Calculated properties

1. O vacancy with 2 added H atoms near the amorphous Al2O3/amorphous InGaZnO4 interface, 5.1 Å into the amorphous Al2O3 from interface 1: r2SCAN meta-GGA (remark: one site in one model; a nearby site is lower; a lower state of another sort isn't counted; a lower structure may be missing; the passivant doesn't stay bonded at the defect; not checked against measurements) reaction energy for defect passivation using H2 molecules as source or sink of atoms, Fermi level at the middle of the amorphous InGaZnO4 band gap (exothermic negative) -2.09 eV